Computed values

* 4H-carborundum, Ru interstitial (Ru(i)), 4H polytype, charge +1, spin 1/2, about Cs symmetry, nucleus: Si with 4 C at 1.78 to 2.01 Å and 1 Ru at 2.17 Å, 2.17 Å from the atom with the most spin, mean of 2 alike: PBEsol on HSE06 geometries (remark: the isotropic part lacks core polarization) A_iso(²⁹Si) -3.71 MHz, b(²⁹Si) (A∥ = a + 2b) -7.20 MHz